DFT results

α-cristobalite SiO2(101) with 4.9 OCH3 per nm², C atom (in C2H6Ga; bonded to 3 H and Ga; one of 2 alike) of reacted GaMe3 (split into C2H6Ga (on O) and C2H6 (with CH3 from the slab, with no bond to the surface)), coverage 0.61 per nm²; r2SCAN+rVV10 (remark: other products may be lower); interatomic distance between bonded C and H atoms 1.09 angstrom; interatomic distance between bonded C and Ga atoms 1.95 angstrom; z coordinate relative to the highest non-hydrogen atom of the slab without adsorbate 0.6 angstrom